{"compound": "Sn2CdPb5Se8", "space_group": "Cm, no. 8", "method": "PBEsol", "ΔEf [eV per atom]": -0.49}
{"compound": "CoV5Si2", "space_group": "P-4m2, no. 115", "method": "PBEsol", "ΔEf [eV per atom]": -0.55}